Simulation summary

Crystal  Space group  System  Method  Remark  Result
Si  -  Se_Si–Te_Si pair, in its lowest form at each charge  DD-r2SCAN  -  charge-state +2 relaxation volume, Fermi level pinned to the valence band edge 18.7 Å^3; trace of the relaxation volume tensor for q = +2, EF at the CBM 13.2 Å^3; change in formation energy per unit tensile biaxial strain in the (001) plane for charge state +2 with the Fermi level at the valence band maximum -146 meV/%; lowest slope of formation energy vs. tensile strain among defect orientations, uniaxial stress along [110], charge +2, Fermi level at the valence band maximum -108 meV/%; max. dE_f/dε over orientations (uniaxial stress ∥ [110], tensile ε > 0, q = +2, EF = E_VBM) -29 meV/%
wurtzite BeO  -  F_O–v_O pair, in its lowest form at each charge  DFT-r2SCAN  not checked against measurements  charge-state -1 relaxation volume, Fermi level pinned to the valence band edge 4.4 Å^3; trace of the relaxation volume tensor for q = -1, EF at the CBM -3.5 Å^3; change in formation energy per unit tensile biaxial strain in the (001) plane for charge state -1 with the Fermi level at the valence band maximum 39 meV/%; lowest slope of formation energy vs. tensile strain among defect orientations, uniaxial stress along [100], charge -1, Fermi level at the valence band maximum 15 meV/%; max. dE_f/dε over orientations (uniaxial stress ∥ [100], tensile ε > 0, q = -1, EF = E_VBM) 15 meV/%
HfO2  Pca21  F on O's site next to Zr on Hf's site, in its lowest form at each charge  DD-r2SCAN  not checked against measurements  Ω_rel at q = 0 3.8 Å^3
3C-SiC  -  v_Si–H_i pair, in its lowest form at each charge  DD-r2SCAN  the spin is unsure; not checked against measurements  Ω_rel at q = 0 4.0 Å^3; lowest (most negative or least positive) strain derivative of the formation energy among defect orientations, (001) biaxial tension, q = 0 -92 meV/%; maximum dE_f/dε over defect orientations for biaxial tensile strain in the (001) plane, charge state 0 -72 meV/%; dE_f/dε for uniaxial stress ∥ [110] (ε > 0 in tension, q = 0, min. over orientations) -49 meV/%; rate of change of the formation energy with uniaxial-stress tensile strain along [110], q = 0, highest value over orientations -31 meV/%
ZrSiO4  I41/amd  Al on Si's site next to F on O's site, in its lowest form at each charge  DFT-r2SCAN  not checked against measurements  charge-state -1 relaxation volume, Fermi level pinned to the valence band edge 9.0 Å^3; trace of the relaxation volume tensor for q = -1, EF at the CBM 4.5 Å^3
cubic diamond (C)  -  Pt_C, in its lowest form at each charge  DFT-HSE06  -  charge-state +1 relaxation volume, Fermi level pinned to the valence band edge 13.6 Å^3; trace of the relaxation volume tensor for q = +1, EF at the CBM 14.5 Å^3; change in formation energy per unit tensile biaxial strain in the (001) plane for charge state +1 with the Fermi level at the valence band maximum -704 meV/%; lowest slope of formation energy vs. tensile strain among defect orientations, uniaxial stress along [110], charge +1, Fermi level at the valence band maximum -393 meV/%; max. dE_f/dε over orientations (uniaxial stress ∥ [110], tensile ε > 0, q = +1, EF = E_VBM) -304 meV/%
monoclinic ZrO2  -  Ca_Zr–Ge_Zr pair, in its lowest form at each charge  DFT-r2SCAN  not checked against measurements  charge-state -2 relaxation volume, Fermi level pinned to the valence band edge 6.6 Å^3; trace of the relaxation volume tensor for q = -2, EF at the CBM 6.3 Å^3; change in formation energy per unit tensile biaxial strain in the (001) plane for charge state -2 with the Fermi level at the valence band maximum -19 meV/%; strain derivative of the defect formation energy under uniaxial tension along [100], charge state -2, Fermi level at the VBM -112 meV/%
AlN  -  Be_Al–v_Al pair, in its lowest form at each charge  DFT-HSE06  the spin is unsure; the pair may not be bound; not checked against measurements  charge-state -2 relaxation volume, Fermi level pinned to the valence band edge 1.2 Å^3; trace of the relaxation volume tensor for q = -2, EF at the CBM -12.8 Å^3; change in formation energy per unit tensile biaxial strain in the (001) plane for charge state -2 with the Fermi level at the valence band maximum -239 meV/%; lowest slope of formation energy vs. tensile strain among defect orientations, uniaxial stress along [100], charge -2, Fermi level at the valence band maximum -102 meV/%; max. dE_f/dε over orientations (uniaxial stress ∥ [100], tensile ε > 0, q = -2, EF = E_VBM) -76 meV/%
rutile SnO2  P42/mnm  Hg on Sn's site, in its lowest form at each charge  DFT-HSE06  not checked against measurements  Ω_rel at q = 0 4.5 Å^3
GaAs  -  Si_Ga–v_As pair, in its lowest form at each charge  DFT-HSE06  -  Ω_rel at q = 0 -17.2 Å^3; lowest (most negative or least positive) strain derivative of the formation energy among defect orientations, (001) biaxial tension, q = 0 44 meV/%; maximum dE_f/dε over defect orientations for biaxial tensile strain in the (001) plane, charge state 0 179 meV/%; dE_f/dε for uniaxial stress ∥ [110] (ε > 0 in tension, q = 0, min. over orientations) -5 meV/%; rate of change of the formation energy with uniaxial-stress tensile strain along [110], q = 0, highest value over orientations 163 meV/%
MoSi2  I4/mmm  V_Si–F complex, F next to 1 Mo and 4 Si  DFT-r2SCAN  rough, from a coarse k-mesh  V_rel 1.2 Å^3
beta-Ga2O3  C2/m  Ca_Ga–Li_Ga pair, in its lowest form at each charge  DFT-r2SCAN  not checked against measurements  charge-state -1 relaxation volume, Fermi level pinned to the valence band edge 10.9 Å^3; trace of the relaxation volume tensor for q = -1, EF at the CBM 3.7 Å^3; change in formation energy per unit tensile biaxial strain in the (001) plane for charge state -1 with the Fermi level at the valence band maximum -276 meV/%; strain derivative of the defect formation energy under uniaxial tension along [100], charge state -1, Fermi level at the VBM -79 meV/%
TiAlN2  I41/amd  V_Al–Br complex, Br next to 6 N and 3 Ti and 1 Al, one Ti atom moved from its own site to a site of Al  DFT-r2SCAN  rough, from a coarse k-mesh  V_rel 15.9 Å^3
Ni2Al3  P-3m1  P_i diffusion, at rest P takes a site of Al and pushes that atom out, at the highest saddle for diffusion within the (001) plane, P next to 3 Ni and 6 Al, host Al displaced off the lattice sites  DFT-r2SCAN  rough, from a coarse k-mesh  V_rel 9.6 Å^3
alpha-quartz SiO2  P3221  S on O's site next to interstitial O, in its lowest form at each charge  DFT-HSE06  not checked against measurements  charge-state +1 relaxation volume, Fermi level pinned to the valence band edge 35.5 Å^3; trace of the relaxation volume tensor for q = +1, EF at the CBM 52.3 Å^3
ZnSe  -  Al_Zn–v_Zn pair, in its lowest form at each charge  DFT-HSE06  not checked against measurements  Ω_rel at q = 0 -7.9 Å^3; lowest (most negative or least positive) strain derivative of the formation energy among defect orientations, (001) biaxial tension, q = 0 7 meV/%; maximum dE_f/dε over defect orientations for biaxial tensile strain in the (001) plane, charge state 0 35 meV/%; dE_f/dε for uniaxial stress ∥ [110] (ε > 0 in tension, q = 0, min. over orientations) 1 meV/%; rate of change of the formation energy with uniaxial-stress tensile strain along [110], q = 0, highest value over orientations 31 meV/%
α-Al2O3  R-3c  N on O's site next to Y on Al's site, in its lowest form at each charge  DD-r2SCAN  not checked against measurements  Ω_rel at q = 0 15.4 Å^3
Si2N2O  Cmc21  Ni_i, in the lowest form on its migration path  DD-r2SCAN  a rival form or path lies close; not checked against measurements  Ω_rel at q = 0 -0.6 Å^3
hexagonal La2O3  P-3m1  Hf_La–O_i pair, in its lowest form at each charge  DFT-HSE06  not checked against measurements  charge-state -1 relaxation volume, Fermi level pinned to the valence band edge 7.6 Å^3; trace of the relaxation volume tensor for q = -1, EF at the CBM 6.8 Å^3; change in formation energy per unit tensile biaxial strain in the (001) plane for charge state -1 with the Fermi level at the valence band maximum 65 meV/%; strain derivative of the defect formation energy under uniaxial tension along [100], charge state -1, Fermi level at the VBM 11 meV/%
GaP  -  Si_Ga–Zn_Ga pair, in its lowest form at each charge  DFT-HSE06  not checked against measurements  Ω_rel at q = 0 -4.6 Å^3; lowest (most negative or least positive) strain derivative of the formation energy among defect orientations, (001) biaxial tension, q = 0 25 meV/%; maximum dE_f/dε over defect orientations for biaxial tensile strain in the (001) plane, charge state 0 31 meV/%; dE_f/dε for uniaxial stress ∥ [110] (ε > 0 in tension, q = 0, min. over orientations) 12 meV/%; rate of change of the formation energy with uniaxial-stress tensile strain along [110], q = 0, highest value over orientations 15 meV/%
GaN  -  Li_Ga–S_N pair, in its lowest form at each charge  HSEsol  not checked against measurements  charge-state -1 relaxation volume, Fermi level pinned to the valence band edge 10.4 Å^3; trace of the relaxation volume tensor for q = -1, EF at the CBM 4.5 Å^3; change in formation energy per unit tensile biaxial strain in the (001) plane for charge state -1 with the Fermi level at the valence band maximum -171 meV/%; lowest slope of formation energy vs. tensile strain among defect orientations, uniaxial stress along [100], charge -1, Fermi level at the valence band maximum -63 meV/%; max. dE_f/dε over orientations (uniaxial stress ∥ [100], tensile ε > 0, q = -1, EF = E_VBM) -54 meV/%
Ge  -  vanadium interstitial, in its lowest form at each charge  DD-r2SCAN  -  charge-state +2 relaxation volume, Fermi level pinned to the valence band edge 14.4 Å^3; trace of the relaxation volume tensor for q = +2, EF at the CBM 29.9 Å^3; change in formation energy per unit tensile biaxial strain in the (001) plane for charge state +2 with the Fermi level at the valence band maximum -87 meV/%; strain derivative of the defect formation energy under uniaxial tension along [110], charge state +2, Fermi level at the VBM -43 meV/%
Ta2C  P-3m1  Cl_i, another low site, Cl takes a site of C and pushes that atom out, Cl next to 6 Ta, host C displaced off the lattice sites, 0.01 Å from the nearest ideal C site  DFT-r2SCAN  rough, from a coarse k-mesh  V_rel 12.1 Å^3
MgO  -  Ti_Mg–H_i pair, in its lowest form at each charge  DD-r2SCAN  not checked against measurements  charge-state +1 relaxation volume, Fermi level pinned to the valence band edge 5.4 Å^3; trace of the relaxation volume tensor for q = +1, EF at the CBM 15.8 Å^3; change in formation energy per unit tensile biaxial strain in the (001) plane for charge state +1 with the Fermi level at the valence band maximum -85 meV/%; lowest slope of formation energy vs. tensile strain among defect orientations, uniaxial stress along [110], charge +1, Fermi level at the valence band maximum -58 meV/%; max. dE_f/dε over orientations (uniaxial stress ∥ [110], tensile ε > 0, q = +1, EF = E_VBM) -22 meV/%
bixbyite In2O3  Ia-3  Sn_In–O_i pair, in its lowest form at each charge  DD-r2SCAN  not checked against measurements  charge-state +1 relaxation volume, Fermi level pinned to the valence band edge 6.2 Å^3; trace of the relaxation volume tensor for q = +1, EF at the CBM 11.9 Å^3; min. slope of formation energy vs. (001) biaxial tensile strain across orientational variants of the defect, q = +1, EF = VBM -99 meV/%; maximum dE_f/dε over defect orientations for biaxial tensile strain in the (001) plane, q = +1, EF at the VBM -39 meV/%; lowest slope of formation energy vs. tensile strain among defect orientations, uniaxial stress along [110], charge +1, Fermi level at the valence band maximum -86 meV/%; max. dE_f/dε over orientations (uniaxial stress ∥ [110], tensile ε > 0, q = +1, EF = E_VBM) 17 meV/%
HfSiO4  I41/amd  Ti on Hf's site next to a vacancy of O, in its lowest form at each charge  DFT-r2SCAN  not checked against measurements  charge-state +2 relaxation volume, Fermi level pinned to the valence band edge -3.0 Å^3; trace of the relaxation volume tensor for q = +2, EF at the CBM 4.9 Å^3; change in formation energy per unit tensile biaxial strain in the (001) plane for charge state +2 with the Fermi level at the valence band maximum 49 meV/%; lowest slope of formation energy vs. tensile strain among defect orientations, uniaxial stress along [100], charge +2, Fermi level at the valence band maximum -81 meV/%; max. dE_f/dε over orientations (uniaxial stress ∥ [100], tensile ε > 0, q = +2, EF = E_VBM) 127 meV/%
rutile GeO2  -  Co_i, in the lowest form on its migration path  DFT-r2SCAN  a rival form or path lies close; not checked against measurements  charge-state +3 relaxation volume, Fermi level pinned to the valence band edge 15.3 Å^3; trace of the relaxation volume tensor for q = +3, EF at the CBM 40.0 Å^3
HfB2  P6/mmm  C trapped at a vacancy of Hf, C next to 3 B, host B displaced off the lattice sites  DFT-r2SCAN  rough, from a coarse k-mesh  V_rel -5.0 Å^3
MoP  P-6m2  B_i diffusion, at the highest saddle for diffusion in three dimensions, B next to 2 P and 2 Mo  DFT-r2SCAN  rough, from a coarse k-mesh  V_rel 11.9 Å^3
WC  P-6m2  He trapped at a vacancy of C, He next to 4 W and 1 C  DFT-r2SCAN  rough, from a coarse k-mesh  V_rel 2.4 Å^3
cubic Sc2O3  -  Mg_Sc–Mg_Sc pair, in its lowest form at each charge  DD-r2SCAN  the pair may not be bound; not checked against measurements  charge-state -2 relaxation volume, Fermi level pinned to the valence band edge -1.0 Å^3; trace of the relaxation volume tensor for q = -2, EF at the CBM -3.6 Å^3; min. slope of formation energy vs. (001) biaxial tensile strain across orientational variants of the defect, q = -2, EF = VBM 9 meV/%; maximum dE_f/dε over defect orientations for biaxial tensile strain in the (001) plane, q = -2, EF at the VBM 17 meV/%; lowest slope of formation energy vs. tensile strain among defect orientations, uniaxial stress along [110], charge -2, Fermi level at the valence band maximum -3 meV/%; max. dE_f/dε over orientations (uniaxial stress ∥ [110], tensile ε > 0, q = -2, EF = E_VBM) 15 meV/%
β-Si3N4  P63/m  Ge_Si–v_N pair, in its lowest form at each charge  DFT-r2SCAN  not checked against measurements  Ω_rel at q = 0 1.4 Å^3